DFT results

| Formula | Symmetry | Case | Theory | Remark | Surface energy γ [J m⁻²] | lab value |
|---|---|---|---|---|---|---|
| rhombohedral ordered AgBr0.5I0.5(11-20) slab | R3m | 6.7 Å thick | PBE | doubtful: it includes the strain energy of another functional's geometry | 0.0 | - |
| ZnO (zinc oxide) | - | (10-10) slab, 8.5 Å thick | PET-MAD-S 1.6 (machine-learned potential) | - | 1.1 | - |
| cubic ZrGe (zirconium monogermanide) | Fm-3m | (001) slab, 10.8 Å thick | PBE | doubtful: it includes the strain energy of another functional's geometry | 0.8 | - |
| Ti4SiPd | P-6m2 | (11-20) surface, 9.0 Å film | PBEsol | doubtful: it includes the strain energy of another functional's geometry | 2.1 | - |
| VTiSi2 | Cmmm | (010) surface, 6.3 Å film | LDA | doubtful: it includes the strain energy of another functional's geometry | 1.6 | - |
| monoclinic NbW2Si6(001) slab | C2/m | 18.1 Å thick | PET-OMAD-S (machine-learned potential) | - | 2.7 | - |
| TiSiC2 | P3m1 | (11-20) surface, 8.1 Å film | PET-OMat-S (machine-learned potential) | - | 1.8 | - |
| monoclinic WCrSi4(100) slab | C2/m | 15.3 Å thick | rev-vdW-DF2 | doubtful: it includes the strain energy of another functional's geometry | 2.6 | - |
| trigonal ordered HgSe0.5Te0.5(11-20) slab | P3m1 | 8.8 Å thick | r2SCAN | doubtful: it includes the strain energy of another functional's geometry | 0.1 | - |
| Ag | R-3m | (0001) surface, 21.8 Å film | PBEsol | doubtful: it includes the strain energy of another functional's geometry | 1.0 | Ag (Fm-3m): mean surface energy = 1.14 J/m² (crystal-vapour) |
| trigonal AuCuSnBi(11-20) slab | P3m1 | 4.4 Å thick | PET-OMAD-S (machine-learned potential) | - | 0.6 | - |
| orthorhombic Ga (gallium) | Cmce | (010) slab, 7.7 Å thick | LDA | doubtful: it includes the strain energy of another functional's geometry | 1.0 | Ga (Cmce): mean surface energy = 0.77 J/m² (293 K) |